Within DFT-PBEsol, rhombohedral bismuth (+1% equibiaxial strain in (10-10)) is found to have a density of states within about 0.2 eV of the Fermi level of 0.107 states/eV per atom, an energy relative to the unstrained cell of 1.143 meV/atom and a mean in-plane stress, positive in tension of 0.597 GPa.
Within PET-MAD-S 1.6 (machine-learned potential), MgZnPb<sub>4</sub>Sn<sub>2</sub>Se<sub>4</sub>S<sub>4</sub> in Pm, #6 (external pressure of 2 GPa) is found to have a volume of 24.6 Å³ per atom.
Within rev-vdW-DF2, Sb<sub>2</sub>S<sub>2</sub>Se in R-3m, #166 is found to have a hole mass (harmonic mean over directions) of 0.356 m_e, a shear modulus (Hill average) of 23.45 GPa, a Young's modulus (Hill average) of 58.05 GPa, an elastic constant C11 of 91.03 GPa and an elastic constant C12 of 28.40 GPa.
K<sub>5</sub>AgO<sub>2</sub>Se in P4/mmm, #123 (lattice fixed to that of K<sub>5</sub>AgO<sub>2</sub>Po) was studied in DFT-r2SCAN (remark: doubtful), where its hole mass (harmonic mean over directions) equals 2.417 m_e.
Within SevenNet-l3i5 (machine-learned potential), NaAg3SnTe4 in P-43m (remark: without LO-TO splitting) is found to have a highest zone-center phonon of 148 cm⁻¹.
Within DFT-r2SCAN, Cd<sub>4</sub>HgSe<sub>2</sub>Te<sub>3</sub> in R3m, #160 (external pressure of 1 GPa) is found to have a volume of 32.0 Å³ per atom.
Within HSE06+D3(BJ), AgSb<sub>2</sub>Br<sub>12</sub> in P-1, #2 is found to have a computed band gap of 0.00 eV.
Within DFT-HSE06, Yb<sub>2</sub>AgAuIn<sub>4</sub> in Amm2, #38 (-3% [010] uniaxial strain) is found to have a computed band gap of 0.00 eV.
CaMgHg<sub>2</sub>Al<sub>2</sub> in P-3m1, #164 was studied in DFT (LDA), where its density of states within about 0.2 eV of the Fermi level equals 0.344 states/eV per atom.
CdSn<sub>2</sub>Se<sub>2</sub>Te in Fmm2, #42 (lattice fixed to that of GeSn<sub>2</sub>Se<sub>2</sub>Te) was studied in DFT-r2SCAN, where its density of states within about 0.2 eV of the Fermi level equals 0.182 states/eV per atom.
La<sub>2</sub>V<sub>2</sub>B<sub>3</sub> in C2/m, #12 was studied in PET-OMat-S (machine-learned potential) (remark: without LO-TO splitting), where its highest zone-center phonon equals 688 cm⁻¹.
Ba2CoZnO2S2 in P3m1 was studied in TPSS, where its largest spin moment on one atom equals 2.218 μB.